First-principles data

r2SCAN+rVV10 with HSE06 band edges run on cubic BaTe(100) deposited on cubic InP(110) finished: E_v(BaTe) - E_v(InP) = -0.0173 eV, E_c(BaTe) - E_c(InP) = 0.644 eV
r2SCAN with HSE06 band edges run on interface between WSi2 and AlP(001) (remark: this method failed a lab check: a barrier's change between two contacts on one III–V crystal; this method failed a lab check: a barrier's change between two nitrides or other such compounds on Si or Ge) finished: E_c − E_F at the interface = 0.749 eV, E_F − E_v at the interface = 1.51 eV
r2SCAN run on interface between Sc3Si5 and Ge(111) finished: interfacial energy γ = 0.303 J/m^2
r2SCAN+rVV10 with HSE06 band edges run on tetragonal Ba2PbO4(001) deposited on cubic NbRuSb(110), fit 2 finished: E_v(Ba2PbO4) - E_v(NbRuSb) = -2.11 eV, E_c(Ba2PbO4) - E_c(NbRuSb) = -0.698 eV
r2SCAN+rVV10 run on film of tetragonal Co2B(101) on hexagonal LiO(10-10) finished: shortest interatomic distance across the interface = 1.75 Å, interface dipole = 1.21 eV
r2SCAN+rVV10 with HSE06 band edges run on Pnma Ni2Si(001) on Cmc21 K2S3(010), fit 3 (remark: this method failed a lab check: a barrier's change between two metals on one substrate) finished: E_c − E_F at the interface = 1.07 eV, E_F − E_v at the interface = 1.30 eV
r2SCAN+rVV10 with HSE06 band edges run on Fm-3m PbS(100) on I-4 Hg2GeSe4(001) finished: E_v(PbS) - E_v(Hg2GeSe4) = 1.38 eV, E_c(PbS) - E_c(Hg2GeSe4) = 0.704 eV
r2SCAN+rVV10 with HSE06 band edges run on Fm-3m HfC(100) on P213 RuSi(100) (remark: this method failed a lab check: a barrier's change between two metals on one substrate) finished: E_c − E_F at the interface = 0.430 eV, E_F − E_v at the interface = 0.267 eV